compound & symmetry & system & lab value & method & remark & result \\
\hline
(001)-oriented α-cristobalite silicon(IV) oxide surface & - & 7.0 Å slab & SiO2 (amorphous): ionisation energy = 9.4 eV & r2SCAN-L & - & VBM depth below vacuum 8.0 eV \\
InNiLa$_{3}$S$_{7}$ & P6$_{3}$ & Sb on the S site (SbS) (site 1 of 3), on 1 of 14 sublattice sites & - & DFT (r2SCAN) & not the ground state & a 10.26 Å; c-axis lattice parameter 6.488 Å; average distance from the dopant atom to the nearest neighboring atom 2.610 Å; relative variation of the volume per atom 4.552 % \\
(10$\bar{1}$0)-oriented ZrYP$_{2}$ surface & R$\bar{3}$m & 5.5 Å slab & - & DFT (r2SCAN) & - & surface energy γ 2.0 J/m^2 \\
Y2Rh5As2 & P4/mmm & - & - & vdW-DF-C09 & - & near-Fermi-level density of states (DOS, window half-width ≈ 0.4 eV) 0.559 states/eV per atom \\
NbSi$_{4}$C$_{5}$ & P3m1 & neutral C vacancy (VC) (site 5 of 5), 70-atom host supercell, chemical potentials taken from the elemental phases & - & hybrid DFT (HSE06) & doubtful: it includes the strain energy of another functional's geometry & defect formation energy 4.2 eV \\
Zn$_{6}$NbTi & P4/mmm & - & - & DFT (r2SCAN) & - & a 3.892 Å; c-axis lattice parameter 7.770 Å; crystallographic density D$_{x}$ 7.519 g/cm^3; ⟨d$_{NN}$⟩ 2.742 Å; average distance from Ti to its 12 nearest neighbors 2.743 Å \\
CuLaSrTe$_{3}$ & P$\bar{1}$ & neutral Sr vacancy (VSr), 36 atoms per supercell & - & hybrid DFT (HSE06) & - & theoretical max. energy gap near E$_{F}$ 1.083 eV; theoretical energy gap between occupied and unoccupied states 0.000 eV \\
SrWO4 & Cmc21 & (010) surface, 14.5 Å film & - & DFT (PBEsol) & - & theoretical E$_{g}$ 2.5 eV \\
Cr$_{5}$TlSe$_{8}$ & P$\bar{1}$ & Ni on the Cr site (NiCr) (site 1 of 3), on 1 of 10 sublattice sites & - & TM & doubtful: it includes the strain energy of another functional's geometry & substitution energy E$_{sub}$ 1.1 eV \\
pentaniobium trisilicide (Nb$_{5}$Si$_{3}$) & Fmmm & Ir on the Si site (IrSi) (10-fold site), on 1 of 12 sublattice sites & - & AM05 & - & near-Fermi-level density of states (DOS, window half-width ≈ 0.4 eV) 0.474 states/eV per atom \\
Ga3AlSeTe5 & Cm & Bi substituting for Te (site 2 of 5), 1 in 15 & - & revPBE0 & doubtful: the k-mesh, or the interpolation on it, may be too coarse & theoretical max. energy gap near E$_{F}$ 1.656 eV \\
SnY$_{2}$CaN & P4/mmm & neutral Sn self-interstitial (Sn$_\text{i}$), 30 atoms per supercell & - & DFT (r2SCAN) & - & near-Fermi-level density of states (DOS, window half-width ≈ 0.4 eV) 0.321 states/eV per atom \\
ordered WS$_{0.5}$Te$_{1.5}$ & P$\bar{3}$m1 & - & - & r2SCAN+rVV10 & - & a 3.438 Å; c-axis lattice parameter 27.67 Å \\
Ni$_{4}$ZrTi$_{2}$Si$_{4}$ & Immm & - & - & hybrid DFT (HSE06) & - & atomic volume 13 A^3/atom \\
Si3GeSn2 & P3m1 & Pb substituting for Si (site 5 of 6), 1 in 18 & - & DFT (r2SCAN) & - & near-Fermi-level density of states (DOS, window half-width ≈ 0.4 eV) 0.167 states/eV per atom \\
Li2RuBr6 & P-31m & sheet, 1 layer & - & DFT (LDA) & - & near-Fermi-level density of states (DOS, window half-width ≈ 0.2 eV) 0.663 states/eV per atom; near-E$_{F}$ spin polarization -99.38 %; largest local spin magnetic moment μ$_{spin}$ 1.363 μ_B \\